DFT results

Task: estimate the r²SCAN result for neutral hydrogen at an interstitial site in graphite (C) (P6$_{3}$/mmc) (pure-element reservoirs, 36-atom supercell) (remark: doubtful: it includes the strain energy of another functional's geometry).
Answer: ΔE$_{f}$ 1.48 eV

Task: estimate the PBE result for a neutral germanium interstitial in ordered Ge$_{0.75}$Si$_{0.25}$ (P6$_{3}$mc) (32-atom cell, Ge-rich growth conditions) (remark: doubtful).
Answer: ΔE$_{f}$ 2.97 eV